First-principles data

Ca2CoZnN (space group P4/mmm); r²SCAN; wavelength of the reflectance dip: 440 nm; reflectance at the local minimum of the reflection spectrum: 40 %
rhombohedral Na₂PtBr₆ (space group R3̄, No. 148); r²SCAN+rVV10; 15 component of the elastic stiffness tensor in Voigt notation: 3.6 GPa